DFT results

According to vdW-DF-C09, a germanium substitutional on indium (site 1 of 3) in In6AlSb7 (I-4m2) (1 of 12 replaced) has a calculated energy of the lowest unoccupied state relative to the highest occupied state of 0.000 eV. At the HSE06 level, Pd4NiCuSn2 (Pmmm) shows an average DOS within approximately ±0.4 eV of the Fermi level of 0.303 states/eV per atom, a VRH shear modulus G of 51.91 GPa, an E_VRH of 140.1 GPa and a VRH Poisson's ratio of 0.349. At the HSE06 level, a neutral sulfur-on-lead antisite defect (site 1 of 6) in Pb6SnS3Se4 (P1) (28-atom cell, chemical potentials of the pure elements) (remark: doubtful: it includes the strain energy of another functional's geometry) shows a formation energy E_f of 2.36 eV. According to PET-OMAD-S (machine-learned potential), Ag2HgGeS4 (I-4) has a second-order elastic constant C44 of 20.61 GPa, a max. Γ phonon freq. (computed cell) of 352.0 cm⁻¹, a VRH Poisson's ratio of 0.386, a longitudinal wave velocity of the polycrystalline aggregate of 3.806 km s⁻¹, a speed of sound (shear waves, polycrystal) of 1.640 km s⁻¹ and a Debye temperature (elastic) of 195.5 K. At the HSE06 level, Sc2Ru12P7 (P-6) shows an average DOS within approximately ±0.4 eV of the Fermi level of 0.325 states/eV per atom. According to PET-OMat-S (machine-learned potential), neutral interstitial nitrogen in Co2Sb3 (R-3c) (30-atom supercell, Co-rich conditions) has a formation energy E_f of 1.43 eV. According to HISS, Se substituting for S in La8P3NS3 (R-3m) (1 in 6) has an average DOS within approximately ±0.4 eV of the Fermi level of 0.508 states/eV per atom. At the MACE-MPA-0 (machine-learned potential) level, a selenium substitutional on phosphorus (site 2 of 2) in Al2NP (P3m1) (1 of 8 replaced) shows a substitution energy E_sub of -0.33 eV. According to LDA, the (1 0 0) facet of AuIn6Bi2 (P2/m) (13.4 Å thick) has an average DOS within approximately ±0.2 eV of the Fermi level of 0.451 states/eV per atom. At the r2SCAN level, SrAgAl6 (P4/mmm) shows a lattice parameter a of 4.434 Å, a lattice parameter c of 8.430 Å, a calculated density of 3.580 g/cm³, an average distance from each atom to its closest neighbor of 2.722 Å and an average nearest-neighbor distance around Al (CN = 5) of 2.683 Å. At the r2SCAN level, a chlorine substitutional on sulfur in Na3VO3S (R3c) (1 of 4 replaced) shows a substitution energy E_sub of 0.39 eV. According to vdW-DF, Sr2VInAl2S8 (P-42m) (remark: doubtful) has a me* of 1.33 m₀. According to r2SCAN, the (1 0 0) facet of Zr4IrGa (I422) (16.5 Å thick) has an E_surf of 2.03 J m⁻². According to optB88-vdW, Ti3Ag2 (I4/mmm) has an average DOS within approximately ±0.4 eV of the Fermi level of 1.126 states/eV per atom. In experiments on TiO2 (rutile, P42/mnm), the mean surface energy is 2.2 J/m² (anhydrous surface). According to WC, the (001) surface of TiO2 (Pnma) (4.5 Å film) (remark: doubtful: it includes the strain energy of another functional's geometry) has an E_surf of 0.83 J m⁻². According to r2SCAN+SOC, an antimony substitutional on silicon in Sc5Si2Bi (Fmmm) (1 of 8 replaced) has a substitution energy E_sub of -0.13 eV.